DFT results

Cu<sub>2</sub>InGaW<sub>4</sub>O<sub>16</sub> (C2) / MS2 (remark: doubtful: it includes the strain energy of another functional's geometry) / energy of mixing from CuInW2O8 and CuGaW2O8 in the C2/c structure: 6.315 meV/atom